When a platinum-for-iridium substitution (PtIr) in Ir3 O12 Sr5 (P-62m) (sublattice concentration 1/6) is calculated with DFT (LDA) (remark: doubtful: it includes the strain energy of another functional's geometry), the substitution energy is 0.73 eV. When Cu1 Y3 Zn2(101) surface (P4/mmm) (13.2 Å slab) is calculated with PET-OMAD-S (machine-learned potential), the surface energy is 1.24 J/m².